formula  space group  system  theory  remark  result
orthorhombic RuF2Cl2  Cmmm  -  rVV10+SOC  not the ground state  net magnetic moment μ 0.40 μB per atom
trigonal Pt3VSe4Te4  P3m1  in the ferromagnetic phase  rVV10  -  atomic volume 24.3 Å³ per atom
monoclinic TaCrMg2N4  P2/m  -  SevenNet-0 (machine-learned potential)  -  atomic volume 10.4 Å³ per atom
PbMgS2  I-42d  -  SCAN  -  average electron effective mass 0.51 m_0